1. GeTe4(001) surface (I-42d, No. 122): r2SCAN+rVV10 (remark: perhaps lowered by a distortion) E_surf 0.34 J m-2
2. Zn2PbN (P63/mmc), (0001) surface: r2SCAN E_surf 0.45 J m-2